Calculated properties

| Compound | Symmetry | Case | Method | Remark | Result |
|---|---|---|---|---|---|
| bare monoclinic-phase HfO2 (001) substrate | - | Cl atom (bonded to Al, and to 2 Hf of the surface; Cl-Al 2.26 Å, Cl-surface Hf 2.63 to 3.06 Å) of intact adsorbed AlCl3, θ = 0.95 nm⁻² | PBEsol ΔSCF on r2SCAN+rVV10 geometries | its lab check passed, but had no case like this; the surface is metastable, as it has a lower form; at best metastable, as a reacted form is lower | binding energy E_b of the chlorine 2p3/2 level with respect to the vacuum level of the surface without adsorbates (calibrated to one measured line) 204.51 eV |
| loss of one F atom from adsorbed MoF5 to the Mo(110) surface, leaving MoF4* and F*, at a CO precoverage of 10.7 per nm² | - | surface cell area 1.12 nm² | optB88-vdW//rev-vdW-DF2 | the same calculation in rev-vdW-DF2 missed its lab check on clean surfaces' barriers | activation barrier relative to the adsorbed reactant 0.21 eV |
| SiO2(101) (α-cristobalite, single SiOH: 4.9 nm⁻²) | - | C atom (in C4H11O2Si; bonded to 3 H and C; one of 2 alike) of the adsorbed product of the step O-Si(OEt)3* → O-SiH(OEt)2* + MeCH=O (earlier: Si(OEt)4 binds at O-H and loses OEt as EtOH), θ = 0.61 nm⁻² | r2SCAN+rVV10 | the product may have lower forms | bond length d(C-H) 1.09 Å; C–C bond length 1.51 Å; Δz above the uppermost heavy atom of the adsorbate-free surface 1.8 Å |
| indium gallium oxide (amorphous, 1 In per 5 Ga) | - | Ga atom (neighbours O at 1.86, 1.89, 1.91, 2.03 and 2.08 Å; nearest metal Ga at 3.03 Å; 2.99 Å from the defect) at an O vacancy (charge +2; the missing O was bonded to 3 Ga; nearest metals Ga at 1.9 Å, Ga at 2.2 Å, Ga at 2.8 Å, Ga at 3.0 Å and Ga at 3.3 Å) | HSE06 on r2SCAN geometries | such values missed their lab check; a learned potential made the glass; includes a lasting rearrangement of the glass | ⁷¹Ga NMR quadrupolar coupling parameter C_Q -21.8 MHz; EFG asymmetry parameter η 0.48 |
| reaction Ir(cod)(Cp)* → Ir(cyclo[CCHCHCHCH])(cod)* + H* on Ir(211) precovered with 7.7 CO per nm² | - | 1.82 nm² cell, cod: 1,5-cyclooctadiene | RPBE//rev-vdW-DF2 | the saddle has no imaginary mode on a rigid slab; the barrier may be too low, as DFT didn't follow the whole path; the reactant is unbound in this method, so this means little | activation barrier relative to the adsorbed reactant 1.13 eV |
| diamond cubic Si | No. 227 | substitutional Au adjacent to substitutional Se (Au_Si–Se_Si), charge +2, spin 1/2, about Cs symmetry, nucleus: Si with 4 Si at 2.35 to 2.37 Å, 7.82 Å from the atom with the most spin, mean of 2 alike | DD-PBE0 on HSE06 geometries | - | local spin population from Voronoi analysis 0.019 electrons |
| gas-phase dissociation NbF5(OMe2) → NbF5 + Me2O | - | - | ωB97M-V//ωB97X-D3(BJ) | not checked against measurements | energy required to break the bond at T = 0 K 1.02 eV |
| gallium zinc oxide (amorphous, 1 Ga per 2 Zn) | - | O atom (bonded to 2 Ga and 1 Zn; 3.20 Å from the defect) at interstitial H (charge -1; as a hydroxyl; nearest metals Zn at 2.4 Å, Zn at 2.4 Å, Zn at 2.7 Å, Zn at 2.9 Å and Ga at 3.3 Å) | DFT-r2SCAN | such values missed their lab check; a learned potential made the glass; metals trap two of the electrons, and in HSE06 such forms are almost never as stable as charge +1; includes a lasting rearrangement of the glass | ¹⁷O C_Q 5.42 MHz; EFG asymmetry parameter η 0.64 |
| BSG oxide with a 4:15 B-to-Si atomic ratio (simulation cell Si30B8O72) | - | reaction B-O + H2 → B-H + H-O of one molecule with one B-O bond, at one 1.37 Å bond picked as typical, with the attacked B bonded to 3 O, and the leaving O to 1 B and 1 Si at an angle of 118° to the bond, before the molecule comes | r2SCAN+rVV10 | the glass is a bond-switching model | net charge on the attacked B by Bader partitioning 2.43 e; atoms-in-molecules (AIM) net charge of the leaving oxygen -1.62 e |
| CH2C(C)CH adsorbed on Al-terminated RuAl(100) precovered with 1.9 tmm per nm² | - | 1.07 nm² cell, tmm: trimethylenemethane | RPBE//rev-vdW-DF2 | the same calculation in rev-vdW-DF2 missed its lab check on clean surfaces | shift in adsorption energy vs. the clean surface (positive if weaker) 0.13 eV |
| 4H-SiC | - | Si on the C site adjacent to Si-site vanadium, 4H polytype, charge +1, on the C site with 4 Si at 1.89 Å and the Si site with 4 C at 1.88 to 1.89 Å, atom: C with 3 Si at 1.88 to 1.91 Å and 1 V at 1.91 Å, 1.9 Å from the defect | HSE06 ΔSCF on r2SCAN geometries | such values missed their lab check | C 1s core-level shift relative to the same site in the perfect crystal 0.35 eV; ΔE_B(C 1s) relative to the perfect-crystal C site average 0.33 eV |
| GaAs | No. 216 | germanium on the gallium sublattice at the As-core 90° Shockley partial dislocation, Burgers vector 1/6⟨112⟩, line along ⟨110⟩, glide plane (111), core structure: glide set, with the double-period reconstruction, one defect per 16.0 Å of line | DFT-r2SCAN | this method missed its lab check in Si; includes the potential of a charged line, which depends on the cell | defect–dislocation binding energy at E_F = E_V + 0.2 eV, positive for attraction -0.04 eV; defect–dislocation binding energy at E_F = E_V + 0.82 eV, positive for attraction 1.38 eV |
| amorphous In-Ga-Zn oxide (In:Ga:Zn = 1:3:6) | - | O atom (bonded to 2 Ga and 1 Zn; 3.90 Å from the defect) at interstitial H (charge -1; as a hydroxyl; nearest metals Zn at 2.4 Å, Ga at 2.4 Å, Ga at 2.6 Å, Ga at 2.8 Å and Zn at 3.1 Å) | HSE06 on r2SCAN geometries | such values missed their lab check; a learned potential made the glass; metals trap two of the electrons, and in HSE06 such forms are almost never as stable as charge +1 | ¹⁷O C_Q 5.50 MHz |
| a C dangling bond (backed by three Si) with added NH2 near the interface of SiO2 on the polar faces of 4H-SiC | - | 1.0 Å into the 4H-SiC from interface 2, the C face, (000-1), of 4H-SiC against SiO2 | DFT-HSE06 | one site in one model; the defect moves or rebonds away from this site; its depth differs with its charge | net spin moment of the cell at charge +2 0.00 μB |
| a-In–Ga–Zn–O with cation ratio In:Ga:Zn = 3:2:1 | - | O atom (bonded to 2 In and 1 Ga; 3.97 Å from the defect) at interstitial H (charge +1; as a hydroxyl; nearest metals Ga at 2.2 Å, Ga at 2.4 Å, Zn at 2.5 Å, In at 3.0 Å and In at 3.0 Å) | DFT-r2SCAN | such values missed their lab check; a learned potential made the glass | ¹⁷O C_Q 5.13 MHz; EFG asymmetry parameter η 0.37 |
| reaction CH3C(O)2CHC(CH2)O* + O* → CH3C(O)2CHC(CH)O* + OH* on the Rh(100) surface | - | - | r2SCAN+rVV10//rev-vdW-DF2 | not checked against measurements | reaction energy at infinite separation of the adsorbed species 0.33 eV |
| substitutional Sc on an Hf site near the amorphous HfO2/amorphous InGaZn4O7 interface | - | 0.7 Å deep in the a-HfO2 layer measured from interface 1, bonded to 5 O | DFT-r2SCAN | one site in one model; shallow levels aren't counted | stable charge state at the VBM of amorphous InGaZn4O7 1 e; thermodynamically stable charge state for E_F at the a-InGaZn4O7 CBM -1 e |
| gaseous AlH2F | - | name: fluorodihydridoaluminium | binary-encounter-Bethe (BEB) theory on G0W0 levels//ωB97X-D3(BJ) | not checked against measurements | total electron impact ionisation cross-section at 100 eV 4.56 Å²; total electron impact ionisation cross-section at 200 eV 3.71 Å²; total electron impact ionisation cross-section at 500 eV 2.24 Å²; total electron impact ionisation cross-section at 1000 eV 1.37 Å² |
| W thermal ALD on W(110) with WF6 as the precursor and SiH(CH3)3 as the co-reactant | - | doses: 10 Pa for 2 s then 100 Pa for 10 s, with 5 s purges | a mean-field microkinetic model on RPBE//rev-vdW-DF2 (worse than guessing on published processes) | this model missed its lab check; saturation is unsure, as dense layers rebuild the surface; no growth of W, with solid C favoured; that may be false, as this functional puts deposition too far uphill; not yet steady | net W deposition per ALD cycle at 100 °C 0.00 atoms/nm² |
| [Ru(C2H3O2)(OH)(H2O)4] (solvent: water) | - | octahedral, singlet, ligand bound by 1 carboxyl O; ligand, in any protonation state: acetate | ωB97M-V/SMD//B3LYP-D4 with 12 explicit outer waters | - | Σq_IAO(outer H2O) -0.06 e |
| O interstitial near the o-Hf0.5Zr0.5O2(100)/a-SiO2 interface | - | 0.1 Å into the orthorhombic Hf0.5Zr0.5O2 from interface 1, bonded to 2 Hf + 1 Zr at charge +1, bonded to 1 Hf + 1 Si + 1 Zr at charge -2 | DFT-HSE06 | one site in one model; the defect moves or rebonds away from this site | net spin moment of the cell at charge -1 1 μB; closest-neighbor bond length of the O atom, to Si, charge state -1 1.631 Å; net atomic charge on the O atom from IAO population analysis, charge state -1 -0.82 e; maximum Hirshfeld spin moment on a single atom (O), charge state -1 0.78 μB |
| Si3N4 on Si(001) | - | N atom (bonded to 1 H at 1.02 Å and 2 Si at 1.77 to 1.79 Å; bonded to the added H; 0.4 Å into the Si from the interface) at interstitial H (charge +1; 0.4 Å into the amorphous Si3N4 from the interface) in a stack | r2SCAN ΔSCF on HSE06 geometries | atoms' shifts narrowly missed their lab check; one small model of the interface; a bond of the stack has broken | N 1s chemical shift relative to the same atom in the absence of the defect 0.68 eV |
| layered hexagonal (held flat) Al0.75Sc0.25N with Be on 2.08% of the cation sites and O on 2.08% of the anion sites | - | stress-free, one quasi-random Al35Sc12BeN47O cell | DFT-r2SCAN | not checked against measurements | lattice constant a 3.391 Å; unit-cell dimension along the c axis 4.260 Å |
| reaction intermediate of TiF4 + SnCl4 → TiClF3 + SnCl3F (ligand exchange, gas phase) | - | S = 0, new bonds formed and old bonds not yet broken | ωB97M-V//ωB97X-D3(BJ) | not checked against measurements | enthalpy relative to the separated reactants at 298 K 27.9 kJ/mol |